Simulation summary

Task: estimate the r²SCAN result for cadmium replacing copper in intermetallic YScAgCu (P4mm) (1 in 8).
Answer: lattice constant a 3.426 Å, c 7.018 Å, average nearest-neighbor distance at the 13-coordinate dopant site 3.146 Å and relative variation of the volume per atom 1.634 %

Task: estimate the GGA-PBEsol result for the neutral tin vacancy in tin platinum oxide (SnPtO<sub>4</sub>) (P2/m) (24-atom cell, from the pure elements).
Answer: defect formation enthalpy ΔH<sub>f</sub> 8.0 eV

Task: estimate the r²SCAN result for the (100) intermetallic SrAgZn<sub>2</sub>In surface (Imm2) (8.6 Å film).
Answer: DOS within ~0.2 eV of E<sub>F</sub> 0.535 states/eV per atom

Task: estimate the GGA-PBEsol result for Ba<sub>2</sub>Sr<sub>2</sub>SO<sub>3</sub> (I4/mmm).
Answer: CBM effective mass 0.47 m₀

Task: estimate the HISS result for rubidium potassium silver phosphide (Rb<sub>3</sub>KAg<sub>2</sub>P<sub>2</sub>) (Pm).
Answer: calculated max. energy gap near E<sub>F</sub> 1.968 eV and calculated HOMO-LUMO gap 1.968 eV

Q: What does r²SCAN+rVV10 give for the neutral potassium vacancy (site 2 of 3) in K<sub>5</sub>F<sub>4</sub>Cl (R-3m) (40-atom cell)?
A: The total spin moment m<sub>s</sub> of the cell is 1 Bohr magnetons and the highest spin moment of any atom is 0.283 Bohr magnetons.

Q: What does GGA-PBEsol give for Sn substituting for V in Rb2LiVS4 (Fddd) (1 in 4)?
A: The substitution energy E<sub>sub</sub> is 3.0 eV.

Task: estimate the r²SCAN result for intermetallic Ti<sub>4</sub>ZnGa<sub>11</sub> (P4mm).
Answer: lattice constant a 3.836 Å and c 16.64 Å